Computed values

1. ordered Hf0.5Zr0.5O2 (Pc, #7), Al–H defect pair (Al_Hf–H_i), orthorhombic (polar), alternately stacked (001) planes of Hf and Zr, defect charge -2, C1 point symmetry: RPBE at r2SCAN's lattice length of the H–Zr bond at the defect center in a supercell of 96 lattice sites with single-k-point sampling 1.968 Å